formula, symmetry, system, functional, result
CuIrMg4, "P4/mmm, no. 123", "neutral Mg_Cu, 24-atom cell, chemical potentials of the pure elements", r²SCAN+SOC, formation energy 0.63 eV
MgTiSiO5, P1, "Bi substituting for Mg (site 2 of 2), 1 in 4", DFT-PBEsol, "lattice parameter a 5.232 Å; length of lattice vector b 5.474 Å; c lattice constant 7.056 Å; ⟨d_NN⟩ (dopant site, 5-fold coordination) 2.388 Å; change in cell volume per atom 4.787 %"
AlRu6Ti5, "Immm, no. 71", "(001) surface plane, 19.3 Å slab", DFT-PBEsol, work function Φ 4.67 eV
Ni3Co2Fe3, "P3m1, no. 156", -, PET-OMat-S (machine-learned potential), c11 119.9 GPa; c12 -29.98 GPa; c13 -89.23 GPa; c33 149.2 GPa; c44 77.27 GPa